Ge3C (P-4m2) / GFN1-xTB (tight binding) / electronic density of states near the Fermi level (within about 0.4 eV): 0.085 states/eV per atom / highest Gamma-point phonon wavenumber of the calculated cell: 440.4 cm⁻¹ / mixing enthalpy (reference states: Ge and C, both in space group Fd-3m): 782.8 meV per atom
ZnNiCaP2 (I-4m2), neutral vacancy on the P sublattice (V_P), 25 atoms/cell / DFT-PBE / electronic density of states near the Fermi level (within about 0.4 eV): 0.386 states/eV per atom
Co5Fe (Cm) / DFT-PBEsol / electronic density of states near the Fermi level (within about 0.4 eV): 1.228 states/eV per atom / spin polarization P close to the Fermi level: -25.44 % / largest atomic spin magnetic moment: 2.304 Bohr magnetons
Mo3TiCN3 (P3m1), substitutional B on the N site (B_N) (site 2 of 6), doped with 5.56% boron / DFT-r2SCAN / electronic density of states near the Fermi level (within about 0.4 eV): 0.408 states/eV per atom
Nb2CS2, 2D sheet / BLYP / electronic density of states near the Fermi level (within about 0.4 eV): 0.317 states/eV per atom
Ti3Hf2N5 (I4/mmm), substitutional S on the N site (S_N) (next to 1 Hf and 5 Ti), 1 out of 25 / DFT-PBEsol / electronic density of states near the Fermi level (within about 0.4 eV): 0.386 states/eV per atom
W6C5 (C2/m) / r2SCAN+rVV10 / electronic density of states near the Fermi level (within about 0.4 eV): 0.322 states/eV per atom
HfSeTe (P-6m2), substitutional Ta on the Hf site (Ta_Hf) (next to 6 Te), doped with 12.5% tantalum / rev-vdW-DF2 / electronic density of states near the Fermi level (within about 0.4 eV): 0.489 states/eV per atom